Computed values

amorphous In-Zn mixed oxide with a molar In-to-Zn ratio of 1:1, In atom (bonded to 6 O at 2.11 to 2.30 Å), defect-free, quenched sample 2 | r²SCAN (remark: such values missed their lab check, which had only other elements; a learned potential made the glass) | indium-115 quadrupolar coupling C_Q 173 MHz | EFG tensor asymmetry 0.49
amorphous indium gallium zinc oxide with an atomic ratio of In:Ga:Zn = 2:1:3, In atom (bonded to 6 O at 2.12 to 2.51 Å), defect-free, quenched sample 2 | HSE06 on r2SCAN geometries (remark: such values missed their lab check, which had only other elements; a learned potential made the glass) | indium-115 quadrupolar coupling C_Q 223 MHz
amorphous In-Ga-Zn oxide (In:Ga:Zn = 1:1:2), In atom (bonded to 6 O; 3.69 Å from the defect) at interstitial H (charge +1; as a hydroxyl; nearest metals Ga at 2.4 Å, Zn at 2.6 Å, Zn at 2.8 Å, Ga at 2.8 Å and In at 3.0 Å) | HSE06 on r2SCAN geometries (remark: such values missed their lab check, which had only other elements; a learned potential made the glass) | indium-115 quadrupolar coupling C_Q 114 MHz
amorphous indium gallium zinc oxide with an atomic ratio of In:Ga:Zn = 3:1:2, In atom (bonded to 5 O at 2.07 to 2.23 Å), defect-free, quenched sample 5 | HSE06 on r2SCAN geometries (remark: such values missed their lab check, which had only other elements; a learned potential made the glass) | indium-115 quadrupolar coupling C_Q 341 MHz
low-density a-InGaZnO4 model with ρ = 5.53 g·cm⁻³, In atom (bonded to 5 O; 3.88 Å from the defect) at an O vacancy holding one H (charge +1; as H on metal; the missing O was bonded to 3 Ga and 1 Zn; nearest metals Ga at 2.1 Å, Zn at 2.2 Å, Ga at 2.4 Å, Ga at 2.5 Å and Ga at 3.1 Å) | HSE06 on r2SCAN geometries (remark: such values missed their lab check, which had only other elements; a learned potential made the glass; the structure isn't a minimum in HSE06) | indium-115 quadrupolar coupling C_Q 76 MHz
amorphous indium gallium zinc oxide with an atomic ratio of In:Ga:Zn = 3:1:1, In atom (bonded to 6 O at 2.05 to 2.45 Å), defect-free, quenched sample 2 | HSE06 on r2SCAN geometries (remark: such values missed their lab check, which had only other elements; a learned potential made the glass) | indium-115 quadrupolar coupling C_Q 279 MHz
amorphous indium gallium zinc oxide with an atomic ratio of In:Ga:Zn = 2:2:1, In atom (bonded to 5 O at 2.03 to 2.29 Å), defect-free, quenched sample 5 | LAK on r2SCAN geometries (remark: such values missed their lab check, which had only other elements; a learned potential made the glass) | indium-115 quadrupolar coupling C_Q -265 MHz
amorphous In-Ga mixed oxide with a molar In-to-Ga ratio of 2:1, In atom (neighbours O at 2.07, 2.13, 2.19, 2.20 and 2.25 Å; H at 1.85 Å; nearest metal In at 3.13 Å; 1.85 Å from the defect) at interstitial H (charge -1; as H on metal; nearest metals In at 1.9 Å, Ga at 2.4 Å, In at 2.6 Å, Ga at 2.9 Å and In at 3.0 Å) | LAK on r2SCAN geometries (remark: such values missed their lab check, which had only other elements; a learned potential made the glass; usually not the lowest form at this charge) | indium-115 quadrupolar coupling C_Q -121 MHz | EFG tensor asymmetry 0.53
amorphous indium gallium zinc oxide with an atomic ratio of In:Ga:Zn = 1:3:2, In atom (bonded to 5 O; 2.60 Å from the defect) at interstitial H (charge -1; as a hydroxyl; nearest metals Ga at 2.4 Å, Ga at 2.4 Å, In at 2.6 Å, In at 2.6 Å and Ga at 3.0 Å) | HSE06 on r2SCAN geometries (remark: such values missed their lab check, which had only other elements; a learned potential made the glass; it may ionize in a larger cell; metals trap two of the electrons, and in HSE06 such forms are almost never as stable as charge +1) | indium-115 quadrupolar coupling C_Q 172 MHz
amorphous In-Ga mixed oxide with a molar In-to-Ga ratio of 1:1, In atom (bonded to 5 O and 1 H; to 6 O without the defect; 1.96 Å from the defect) at an O vacancy holding one H (charge +1; as H on metal; the missing O was bonded to 3 In and 1 Ga; nearest metals Ga at 1.9 Å, In at 2.2 Å, In at 2.5 Å, In at 2.8 Å and In at 3.2 Å) | HSE06 on r2SCAN geometries (remark: such values missed their lab check, which had only other elements; a learned potential made the glass) | indium-115 quadrupolar coupling C_Q -304 MHz
amorphous In-Ga mixed oxide with a molar In-to-Ga ratio of 1:2, In atom (bonded to 5 O; 2.75 Å from the defect) at an O vacancy holding two H (charge 0; as two H on metals; the missing O was bonded to 1 In and 2 Ga; nearest metals Ga at 1.9 Å, In at 2.4 Å, In at 3.1 Å, Ga at 3.3 Å and Ga at 3.4 Å) | r²SCAN (remark: such values missed their lab check, which had only other elements; a learned potential made the glass; includes a lasting rearrangement of the glass) | indium-115 quadrupolar coupling C_Q 103 MHz | EFG tensor asymmetry 0.87
amorphous In-Ga mixed oxide with a molar In-to-Ga ratio of 3:1, In atom (bonded to 6 O at 2.11 to 2.45 Å), defect-free, quenched sample 4 | HSE06 on r2SCAN geometries (remark: such values missed their lab check, which had only other elements; a learned potential made the glass) | indium-115 quadrupolar coupling C_Q -126 MHz
In2O3 with an amorphous structure, In atom (bonded to 4 O; to 5 O without the defect; 2.54 Å from the defect) at an O vacancy (charge +2; the missing O was bonded to 4 In; nearest metals In at 2.2 Å, In at 2.5 Å, In at 2.9 Å, In at 3.0 Å and In at 3.6 Å) | r²SCAN (remark: such values missed their lab check, which had only other elements; a learned potential made the glass) | indium-115 quadrupolar coupling C_Q 328 MHz | EFG tensor asymmetry 0.47
amorphous indium gallium zinc oxide with an atomic ratio of In:Ga:Zn = 5:1:6, In atom (bonded to 6 O at 2.06 to 2.33 Å), defect-free, quenched sample 1 | r²SCAN (remark: such values missed their lab check, which had only other elements; a learned potential made the glass) | indium-115 quadrupolar coupling C_Q -179 MHz | EFG tensor asymmetry 0.52
amorphous indium gallium zinc oxide with an atomic ratio of In:Ga:Zn = 1:2:1, In atom (bonded to 5 O; to 4 O without the defect; 3.92 Å from the defect) at an O vacancy holding one H (charge -1; as H on metal; the missing O was bonded to 2 In and 1 Ga; nearest metals Ga at 1.6 Å, In at 1.9 Å, In at 2.3 Å, In at 3.2 Å and Zn at 3.3 Å) | r²SCAN (remark: such values missed their lab check, which had only other elements; a learned potential made the glass; metals trap two of the electrons, and in HSE06 such forms are almost never as stable as charge +1) | indium-115 quadrupolar coupling C_Q -414 MHz | EFG tensor asymmetry 0.83
amorphous In-Zn mixed oxide with a molar In-to-Zn ratio of 1:3, In atom (bonded to 6 O; 3.25 Å from the defect) at interstitial H (charge +1; as a hydroxyl; nearest metals Zn at 2.4 Å, Zn at 2.5 Å, Zn at 2.5 Å, Zn at 2.5 Å and In at 2.6 Å) | LAK on r2SCAN geometries (remark: such values missed their lab check, which had only other elements; a learned potential made the glass) | indium-115 quadrupolar coupling C_Q -240 MHz
amorphous In-Zn mixed oxide with a molar In-to-Zn ratio of 1:2, In atom (bonded to 5 O; 2.72 Å from the defect) at an O vacancy holding one H (charge +1; as H on metal; the missing O was bonded to 3 In and 1 Zn; nearest metals Zn at 2.1 Å, In at 2.1 Å, In at 2.6 Å, In at 3.1 Å and In at 3.2 Å) | r²SCAN (remark: such values missed their lab check, which had only other elements; a learned potential made the glass) | indium-115 quadrupolar coupling C_Q 188 MHz | EFG tensor asymmetry 0.78
amorphous In-Ga-Zn oxide (In:Ga:Zn = 4:2:3), In atom (bonded to 4 O; 3.08 Å from the defect) at an O vacancy holding two H (charge +2; as one H on metal and a hydroxyl; the missing O was bonded to 1 In, 1 Ga and 2 Zn; nearest metals Ga at 1.8 Å, Zn at 2.1 Å, In at 2.5 Å, Zn at 2.9 Å and Zn at 3.5 Å) | r²SCAN (remark: such values missed their lab check, which had only other elements; a learned potential made the glass) | indium-115 quadrupolar coupling C_Q 357 MHz | EFG tensor asymmetry 0.47
amorphous indium gallium zinc oxide with an atomic ratio of In:Ga:Zn = 5:1:3, In atom (bonded to 6 O at 2.11 to 2.35 Å) (the 3rd highest in coupling of 3 such), defect-free, quenched sample 1 | r2SCAN with semicore states (remark: such values missed their lab check, which had only other elements; a learned potential made the glass; the sign means little, as η is near 1) | indium-115 quadrupolar coupling C_Q -200 MHz
amorphous In-Zn oxide (In:Zn = 1:5), In atom (bonded to 5 O; 3.55 Å from the defect) at an O vacancy holding two H (charge 0; as two H on metals; the missing O was bonded to 3 In; nearest metals In at 2.0 Å, In at 2.3 Å, In at 2.8 Å, Zn at 3.5 Å and Zn at 3.6 Å) | r²SCAN (remark: such values missed their lab check, which had only other elements; a learned potential made the glass) | indium-115 quadrupolar coupling C_Q 233 MHz | EFG tensor asymmetry 0.43
amorphous In-Zn mixed oxide with a molar In-to-Zn ratio of 5:1, In atom (neighbours O at 2.12, 2.15, 2.20, 2.21 and 2.30 Å; nearest metal In at 3.16 Å; 3.34 Å from the defect) at an O vacancy (charge +2; the missing O was bonded to 3 In; nearest metals In at 2.0 Å, In at 2.3 Å, In at 2.7 Å, In at 3.2 Å and In at 3.3 Å) | r²SCAN (remark: such values missed their lab check, which had only other elements; a learned potential made the glass) | indium-115 quadrupolar coupling C_Q -230 MHz | EFG tensor asymmetry 0.64
amorphous indium gallium zinc oxide with an atomic ratio of In:Ga:Zn = 2:1:1, In atom (bonded to 6 O and 1 H; to 6 O without the defect; 2.32 Å from the defect) at interstitial H (charge -1; as H on metal; nearest metals Ga at 1.5 Å, In at 2.3 Å, In at 2.9 Å, In at 3.1 Å and In at 3.3 Å) | HSE06 on r2SCAN geometries (remark: such values missed their lab check, which had only other elements; a learned potential made the glass; usually not the lowest form at this charge; includes a lasting rearrangement of the glass) | indium-115 quadrupolar coupling C_Q 177 MHz
amorphous indium gallium zinc oxide with an atomic ratio of In:Ga:Zn = 10:1:1, In atom (bonded to 5 O; 3.24 Å from the defect) at an O vacancy holding two H (charge +2; as one H on metal and a hydroxyl; the missing O was bonded to 4 In; nearest metals In at 2.1 Å, In at 2.2 Å, In at 2.3 Å, In at 2.3 Å and In at 3.4 Å) | LAK on r2SCAN geometries (remark: such values missed their lab check, which had only other elements; a learned potential made the glass; the sign means little, as η is near 1) | indium-115 quadrupolar coupling C_Q 190 MHz